Calculated properties

compound; space group; case; method; remark; result
AsCuTe3; P2_1, #4; -; r2SCAN; -; theoretical highest occupied to lowest unoccupied eigenvalue gap 0.116 eV
InGaB2As4; P1; -; PBEsol; -; theoretical highest occupied to lowest unoccupied eigenvalue gap 0.108 eV
Al4CuInO8; F-43m, #216; neutral Al vacancy, cell size N_atoms = 28; HSE06; -; "theoretical highest occupied to lowest unoccupied eigenvalue gap 0.000 eV; total magnetic moment per cell 3 μ_B; max. atomic spin moment m_s 0.837 μ_B"
Al5GaN4P2; P3m1, #156; Ge atom occupying a P lattice site (next to 4 Al), site fraction 1/8; MS1; -; theoretical highest occupied to lowest unoccupied eigenvalue gap 0.000 eV
Ge9Si; Cm; -; GFN1-xTB (tight binding); -; theoretical highest occupied to lowest unoccupied eigenvalue gap 0.062 eV
CdHg3S2Te2; Amm2, #38; neutral S-on-Te antisite defect (next to 4 Hg), cell size N_atoms = 32; HSE06; -; theoretical highest occupied to lowest unoccupied eigenvalue gap 0.181 eV
CsFeF4; Pbcm; Co substituting for Fe, 25% Co; HSE06; not the ground state; "theoretical highest occupied to lowest unoccupied eigenvalue gap 3.346 eV; total magnetic moment per cell 19 μ_B; max. atomic spin moment m_s 4.246 μ_B"
Cd3S7Zn4; Cm, #8; neutral Zn vacancy (site 2 of 4), cell size N_atoms = 28; DD-RSH-CAM; -; "theoretical highest occupied to lowest unoccupied eigenvalue gap 0.000 eV; max. atomic spin moment m_s 0.426 μ_B"
stannite CZGSe; -; Na atom occupying a Cu lattice site, site fraction 1/8; HSE06; -; theoretical highest occupied to lowest unoccupied eigenvalue gap 0.939 eV
FeLa2LiO6; R-3, #148; Br atom occupying a Li lattice site, site fraction 1/4; HSE06; not the ground state; "theoretical highest occupied to lowest unoccupied eigenvalue gap 1.694 eV; total magnetic moment per cell 14 μ_B; max. atomic spin moment m_s 3.361 μ_B"
Ge3N8Si2Sn; C2/m, #12; neutral Ge vacancy (6-fold site), cell size N_atoms = 28; HISS; -; "theoretical highest occupied to lowest unoccupied eigenvalue gap 0.110 eV; total magnetic moment per cell 4 μ_B; max. atomic spin moment m_s 0.593 μ_B"
Ge3Si7Sn4; P1, #1; Ga atom occupying a Sn lattice site (next to 1 Si and 3 Sn), site fraction 1/8; HSE06; -; theoretical highest occupied to lowest unoccupied eigenvalue gap 0.000 eV
InSbTe2; R-3m; Bi substituting for Te, 12.5% Bi; PBEsol; -; theoretical highest occupied to lowest unoccupied eigenvalue gap 0.000 eV
Ga2In3N8Sc3; C2/m, #12; C atom occupying a N lattice site (site 5 of 5), site fraction 1/24; HSE06; -; "theoretical highest occupied to lowest unoccupied eigenvalue gap 1.018 eV; total magnetic moment per cell 1 μ_B; max. atomic spin moment m_s 0.547 μ_B"
M-gadolinium orthoniobate; -; Re atom occupying a Nb lattice site, with 25% rhenium; HSE06; -; "theoretical highest occupied to lowest unoccupied eigenvalue gap 2.272 eV; total magnetic moment per cell 30 μ_B; max. atomic spin moment m_s 6.952 μ_B"
AlGa4InSb6; Pm, #6; neutral Sb-on-Ga antisite defect (site 2 of 4), cell size N_atoms = 24; LDA; -; theoretical highest occupied to lowest unoccupied eigenvalue gap 0.000 eV
Hg5SeTe4; I-4; -; optB88-vdW; -; theoretical highest occupied to lowest unoccupied eigenvalue gap 0.000 eV
Al4Ga4SSe7; P3m1, #156; neutral Al vacancy (site 2 of 4), cell size N_atoms = 48; RS-DDH; -; theoretical highest occupied to lowest unoccupied eigenvalue gap 0.000 eV
BBr2KO3Zn2; R32, #155; neutral B vacancy, cell size N_atoms = 36; DD-r²SCANH; -; "theoretical highest occupied to lowest unoccupied eigenvalue gap 2.697 eV; total magnetic moment per cell 3 μ_B; max. atomic spin moment m_s 0.923 μ_B"
InGaPAs; P2221; Sb substituting for As, 1 in 8; optB88-vdW; -; theoretical highest occupied to lowest unoccupied eigenvalue gap 0.126 eV
O12UY6; R-3, #148; N atom occupying an O lattice site (4-fold site), site fraction 1/24; r2SCAN; -; theoretical highest occupied to lowest unoccupied eigenvalue gap 1.447 eV
hexagonal lutetium(III) hydride; -; Ca atom occupying a Lu lattice site, site fraction 1/6; HSE06; -; theoretical highest occupied to lowest unoccupied eigenvalue gap 0.000 eV
Cd4S4TeZn; R3m, #160; Al atom occupying a Cd lattice site (site 4 of 4), site fraction 1/16; r²SCAN+D4; -; theoretical highest occupied to lowest unoccupied eigenvalue gap 0.000 eV
rock salt yttrium mononitride; Fm-3m, #225; Ru atom occupying an Y lattice site, site fraction 1/16; r2SCAN; doubtful: the cell's symmetry or starting geometry may have kept it from a lower structure; theoretical highest occupied to lowest unoccupied eigenvalue gap 0.000 eV
Cs2ZrI3Cl3; Fmm2; Te substituting for Cl (site 2 of 2), 16.7% Te; r2SCAN; -; theoretical highest occupied to lowest unoccupied eigenvalue gap 0.434 eV
GeLiLuPd; F-43m, #216; neutral Ge vacancy, cell size N_atoms = 32; PBEsol; -; theoretical highest occupied to lowest unoccupied eigenvalue gap 0.000 eV
orthorhombic zinc silicon nitride; Pna2_1, #33; Cu atom occupying a Zn lattice site, site fraction 1/8; DSH; -; "theoretical highest occupied to lowest unoccupied eigenvalue gap 5.045 eV; total magnetic moment per cell 1 μ_B; max. atomic spin moment m_s 0.877 μ_B"
chalcopyrite ZGP; -; Nb atom occupying a Zn lattice site, site fraction 1/8; DD-RSH-CAM; -; "theoretical highest occupied to lowest unoccupied eigenvalue gap 0.000 eV; max. atomic spin moment m_s 0.848 μ_B"
FrLiPo; P4/nmm, #129; Pt atom occupying a Li lattice site, site fraction 1/8; r²SCAN+rVV10; -; theoretical highest occupied to lowest unoccupied eigenvalue gap 0.185 eV
CdO2Zn; P2, #3; Al atom occupying a Zn lattice site (site 2 of 2), site fraction 1/6; WC; -; theoretical highest occupied to lowest unoccupied eigenvalue gap 0.000 eV
Al2Fe3Si3; P-1, #2; Pd atom occupying a Fe lattice site (8-fold site), site fraction 1/12; r2SCAN; -; theoretical highest occupied to lowest unoccupied eigenvalue gap 0.000 eV
rock salt gallium(III) nitride; Fm-3m, #225; Te atom occupying a Ga lattice site, site fraction 1/16; PBEsol; -; theoretical highest occupied to lowest unoccupied eigenvalue gap 0.000 eV